Relaxed structures from a DFT study of the aqueous cleavage of the Si-O bond of Si(OH)3-OB(OH)3⁻ (a cluster model of borosilicate glass) by F⁻ with NH4⁺; 3 further explicit waters, its parts already together

They can include metastable forms and fragments. Learned potentials proposed many of the starting structures.

The reactants' complex (1 B, 1 F, 16 H, 1 N, 10 O and 1 Si atoms, charge -1, singlet), relaxed in B3LYP-D4 in a continuum of water:
30
pbc="F F F"
O -0.883 0.69 -2.718
B -0.009 0.263 -1.6
O -0.508 -1.074 -1.165
O 1.409 0.232 -2.003
O -0.059 1.188 -0.461
Si -1.028 1.314 0.827
O -2.272 2.355 0.58
O -1.609 -0.211 1.15
O -0.249 1.906 2.126
F 1.838 0.557 2.654
N 2.751 -0.481 0.379
O 0.219 -1.531 2.898
O -3.26 1.663 -1.867
O 0.971 -2.767 0.477
H -0.477 1.428 -3.195
H -0.941 -1.541 -1.893
H 1.56 -0.423 -2.698
H -2.751 2.182 -0.271
H 2.426 0.029 1.246
H 0.598 1.416 2.374
H 2.343 -0.074 -0.494
H 2.395 -1.453 0.438
H -1.405 -0.794 0.378
H 3.773 -0.48 0.326
H -0.548 -1.133 2.436
H 0.883 -0.795 2.892
H -3.888 0.927 -1.823
H -2.418 1.267 -2.224
H 0.437 -2.214 -0.141
H 0.704 -2.447 1.37

The products' complex (1 B, 1 F, 16 H, 1 N, 10 O and 1 Si atoms, charge -1, singlet), relaxed in B3LYP-D4 in a continuum of water:
30
pbc="F F F"
O 3.418 -1.724 -2.07
B 2.209 -1.078 -1.546
O 1.552 -0.388 -2.685
O 2.535 -0.139 -0.437
O 1.24 -2.017 -0.957
Si -0.673 1.814 -0.649
O -2.044 1.798 0.134
O 0.645 1.517 0.292
O -0.672 0.822 -1.951
F -0.408 3.324 -1.238
N -0.671 -1.707 1.064
O 0.117 0.461 2.779
O -3.142 -0.595 0.201
O -2.32 1.791 2.743
H 3.907 -2.156 -1.356
H 2.174 0.184 -3.155
H 3.323 0.377 -0.656
H 0.924 -2.641 -1.624
H 1.372 0.898 -0.034
H 0.187 0.401 -2.249
H -1.595 -1.4 0.685
H -0.774 -2.621 1.515
H -0.358 -1.004 1.769
H 0.038 -1.78 0.292
H -0.751 0.897 2.947
H 0.41 0.901 1.946
H -2.766 0.339 0.129
H -3.415 -0.83 -0.698
H -2.251 2.701 3.066
H -2.21 1.854 1.742

An intermediate (1 B, 1 F, 16 H, 1 N, 10 O and 1 Si atoms, charge -1, singlet), relaxed in B3LYP-D4 in a continuum of water:
30
pbc="F F F"
O 1.786 -1.264 0.149
B 0.86 -0.457 0.983
O -0.147 -1.337 1.669
O 1.606 0.241 2.065
O 0.149 0.428 0.087
Si -0.271 2.092 -0.029
O 0.675 2.253 -1.432
O 0.335 2.538 1.467
O -1.91 1.672 -0.219
F -0.76 3.785 -0.244
N -0.794 -1.073 -1.887
O 2.706 0.41 -1.835
O -2.673 -0.224 1.652
O -1.226 -3.181 -0.003
H 2.314 -1.868 0.688
H 0.236 -1.76 2.45
H 2.495 0.47 1.759
H 0.653 3.145 -1.805
H 0.81 1.78 1.882
H -2.474 2.448 -0.345
H -1.028 -1.964 -1.403
H -0.089 -1.244 -2.61
H -1.633 -0.678 -2.321
H -0.406 -0.406 -1.135
H 2.468 -0.242 -1.135
H 2.011 1.1 -1.737
H -2.492 0.474 0.982
H -1.796 -0.66 1.747
H -0.803 -2.563 0.653
H -0.602 -3.916 -0.094

An intermediate (1 B, 1 F, 16 H, 1 N, 10 O and 1 Si atoms, charge -1, singlet), relaxed in B3LYP-D4 in a continuum of water:
30
pbc="F F F"
O 1.026 -1.436 1.464
B -0.304 -0.871 1.213
O -1.345 -1.89 0.997
O -0.654 0.043 2.308
O -0.208 -0.133 -0.093
Si -0.228 1.643 -0.677
O 1.147 1.225 -1.565
O -1.734 1.437 -1.347
O -0.066 2.196 0.885
F -0.152 3.245 -1.275
N 0.041 -1.826 -2.097
O 2.979 -0.013 0.153
O 2.672 2.397 1.611
O -3.154 -0.893 -0.752
H 1.116 -1.749 2.375
H -1.513 -2.415 1.791
H -1.615 0.116 2.399
H 1.483 1.959 -2.1
H -2.196 0.595 -1.133
H -0.246 1.496 1.563
H -0.432 -2.714 -1.918
H 1.018 -2.045 -2.302
H -0.361 -1.443 -2.956
H -0.103 -0.801 -0.881
H 2.342 -0.563 0.671
H 2.411 0.387 -0.542
H 1.717 2.467 1.4
H 2.923 1.557 1.166
H -3.983 -0.67 -0.303
H -2.581 -1.302 -0.054
